Calculated properties

formula; space group; system; functional; mean transverse strain [%]
Li2TaNbO6; R-3; -1.5% uniaxial strain along [11-20]; PBEsol; 0.333
Sr₂CoMnO₅; P4/mmm; +2.4% [001] uniaxial strain; PBE; -0.501
ZnTlGaO4; R3m; +1% uniaxial strain along [11-20]; PBE; -0.355
Li₂TaVO₆; R3; +3% [0001] uniaxial strain; PBE; -0.599